Simulation summary

Task: estimate the HISS result for BaAg4Sb2 (P42/mnm, no. 136).
Answer: calculated E_gap 0.00 eV

Q: What does DD-r2SCANH give for Fr2NiF4 (I4/mmm, no. 139)?
A: The calculated E_gap is 8.50 eV.

Task: estimate the HSE result for the (100) surface of ScRh2Si (I4/mmm, no. 139) (4.1 Å film).
Answer: calculated E_gap 0.00 eV

Q: What does r2SCAN-L give for Sb4As2TeS3 (Cm)?
A: The calculated E_gap is 0.34 eV.

Task: estimate the HSE12s result for Ag2CrO2 (P-3m1, no. 164).
Answer: calculated E_gap 0.00 eV

Task: estimate the HSE result for the (101) surface of AcZnAsO (P4/nmm, no. 129) (7.6 Å film).
Answer: calculated E_gap 1.69 eV

Q: What does LDA give for the (100) surface of BaAl2Ge2 (I4/mmm, no. 139) (8.5 Å film)?
A: The calculated E_gap is 0.00 eV.

Q: What does r²SCAN give for the (110) surface of Ti2Ga3 (P4/m, no. 83) (17.6 Å film)?
A: The calculated E_gap is 0.00 eV.